Within PET-OMAD-S (machine-learned potential), ordered Hg0.8Zn0.2S in I-4m2, no. 119 (uniaxial ε_[100] = +1%, ε_⊥ = 0) is found to have a lowest optical phonon at the zone centre (negative if imaginary) of 17.14 cm⁻¹.
Ag2ZnSiS2Se2 in Fmm2, no. 42 was studied in LDA, where its volume equals 21 Å³ per atom.
Within AM05, ordered PbSbO2I0.5Br0.5 in Pm, no. 6 is found to have a volume of 23 Å³ per atom.
In the lab, Al (Fm-3m) shows a density of 2.6989 g/cm³ (293 K, 99.996% purity) and a = 4.05 Å (99.5% purity). Within GGA-PBEsol, Al (aluminum) in Fm-3m, no. 225 is found to have a density of 2.769 g/cm³, a mean distance to the nearest neighbour of 2.839 Å, a lattice constant a of 4.015 Å and a mean distance from the Al site to its 12 nearest neighbours of 2.839 Å.
Within HSE, NbMoSi2 in Imm2 is found to have a formation energy of -0.3 eV per atom.
Within GGA-PBEsol, B2AsP in P3m1, no. 156 (4/4 SL) is found to have a volume of 13 Å³ per atom.
Ba2YAuO6 in Fm-3m, no. 225 was studied in MACE-MPA-0 (machine-learned potential), where its bulk modulus equals 129 GPa.
Within r²SCAN, Ag2TeF6 in R-3, no. 148 (remark: doubtful: it includes the strain energy of another functional's geometry) is found to have a formation energy of -1.7 eV per atom.